First-principles data

We ran r2SCAN on Ba3PtO4 in I4/mmm and found that its bulk modulus B0 is 92 GPa.